Simulation summary

Crystal; Space group; System; Theory; Result
Pd2B; #58; at 4 GPa; GGA-PBEsol; D(E) averaged from about 0.4 eV below to about 0.4 eV above E_F 0.258 states/eV per atom
Rh5Ru5Cr2; #115; -; v2-sregTM; D(E) averaged from about 0.4 eV below to about 0.4 eV above E_F 1.177 states/eV per atom
BiPd6Ca; #65; atomic ordering with Cmmm symmetry; r²SCAN; "D(E) averaged from about 0.4 eV below to about 0.4 eV above E_F 0.441 states/eV per atom; ΔE vs. P4/mmm order -12.53 meV per atom"
SnAg3Ni12; #123; -; optB88-vdW; "D(E) averaged from about 0.4 eV below to about 0.4 eV above E_F 1.361 states/eV per atom; spin polarisation in the vicinity of the Fermi level -39.75 %; maximum site-projected spin moment 0.524 μB"